Computed values

crystal & system & theory & remark & reaction energy (from the separated reactants to the adsorbed products) [eV] \\
\hline
OH-covered m-HfO₂(-111) (terminal hydroxyls: 2.3 nm⁻², bridging hydroxyls: 2.3 nm⁻²) & reaction O-H* + Hf(NMe2)4 → O-Hf(NMe2)3* + HNMe2 (Hf(NMe2)4 = tetrakis(dimethylamido)hafnium) at a full inhibitor layer of (dimethylamino)trimethylsilane (bound by SiMe3(NMe2) + H* → SiC3H9* + C2H7N; 3.1 per nm²), less one molecule per cell,, 1.31 nm² supercell & HSE06-D3(BJ)//r2SCAN+rVV10 & not checked against measurements; a surface atom is drawn up, over an unknown barrier; the reference layer relaxed to a lower form & -0.42 \\